DFT results

| crystal | space group | system | functional | result |
|---|---|---|---|---|
| MnAu5 | Cmmm | - | WC | mean density of states in a window of roughly ±0.2 eV centred on EF 0.378 states/eV per atom; spin polarization ratio near the Fermi energy -25.70 %; largest on-site spin moment 4.160 μB |
| Ta4V2C3 | P3m1 | - | hybrid DFT (HSE06) | mean density of states in a window of roughly ±0.2 eV centred on EF 0.268 states/eV per atom |
| Y₂NiZnSi₂ | Pmm2 | at 2.5 GPa | DFT (r2SCAN) | mean density of states in a window of roughly ±0.2 eV centred on EF 0.531 states/eV per atom |
| In₄NAs₃ | P3m1 | - | DFT (LDA) | mean density of states in a window of roughly ±0.2 eV centred on EF 0.103 states/eV per atom |